Calculated properties

formula, space group, system, theory, remark, result
cubic YAuAgIn, No. 216, -, DFT-PBEsol, without LO-TO splitting, top zone-centre optical mode 159 cm^-1
Sr3CaGe2S8, C2, -, PET-OMat-S (machine-learned potential), -, "polycrystalline shear modulus in the Voigt-Reuss-Hill approximation 19.51 GPa; Young's modulus E in the Hill approximation 50.49 GPa; maximum zone-centre vibrational frequency of the computational cell 381.1 cm^-1; mixing energy relative to Ca₂GeS₄ and Sr₂GeS₄ in the Fddd structure 2.790 meV/atom; ν (Hill average) 0.294; speed of sound (longitudinal, polycrystalline) 4.703 km s⁻¹"
monoclinic ordered HgS₀.₇₅Se₀.₂₅, No. 6, -, PET-MAD-S 1.6 (machine-learned potential), -, V/N 27 A^3/atom
tetragonal La₂Ni₄GeP₃, No. 99, -, DFT-r2SCAN, -, density of states within about 0.4 eV of the Fermi energy 0.506 states/eV per atom
monoclinic YS₂, No. 12, "(010)-oriented surface, 6.4 Å thick film", HISS+SOC, -, calculated bandgap 3.0 eV
La6SiP2Se3, C2/m, "neutral H interstitial, 36-atom cell, from the pure elements", PET-OMat-S (machine-learned potential), -, formation energy E_f -0.1 eV
monoclinic Sr₂Ca₂Mg₂P₂BiSb, No. 8, -, DFT-r2SCAN, -, direction-averaged hole mass mh (harmonic mean) 0.411 m0; mixing energy relative to SrCaMgPSb and SrCaMgPBi in the Cmc21 structure 0.634 meV/atom
trigonal Hf₆PdAs₂, No. 157, -, DFT-r2SCAN, -, density of states within about 0.4 eV of the Fermi energy 0.555 states/eV per atom